Calculated properties

the (111) fcc cobalt surface (6.1 Å film) was studied in MEAM (force field), where its surface energy equals 2.1 J/m2. Experimentally, Co (Fm-3m) has a mean surface energy of 1.95 J/m² (solid-vapour, near melting point).
The (001) surface of MgZnO2 (I41/amd) (8.6 Å film) was studied in rigid-ion Morse (force field), where its surface energy equals 1.1 J/m2.
The (11-20) facet of silver tantalate (AgTaO3) (R-3c) (5.5 Å film) was studied in LDA (remark: doubtful: it includes the strain energy of another functional's geometry), where its surface energy equals 1.2 J/m2.
the (10-10) Sr2MgH6 surface (P-3m1) (18.7 Å film) was studied in PET-OMAD-S (machine-learned potential), where its surface energy equals 0.7 J/m2.
Within r2SCAN+rVV10, the (11-20) surface of SnGe2SSe2 (P3m1) (7.9 Å film) (remark: doubtful: it includes the strain energy of another functional's geometry) is found to have a surface energy of 0.3 J/m2.
Within PW91, the (100) facet of lutetium nickel borocarbide (LuNi2B2C) (I4/mmm) (3.4 Å film) (remark: doubtful: it includes the strain energy of another functional's geometry) is found to have a surface energy of 2.1 J/m2.
The (11-20) surface of MgGeN2 (P3m1) (6.4 Å film) was studied in GGA-PBEsol, where its surface energy equals 1.2 J/m2.
The (100) surface of RbTlO (P4/nmm) (10.2 Å film) was studied in GGA-PBEsol, where its surface energy equals 0.1 J/m2.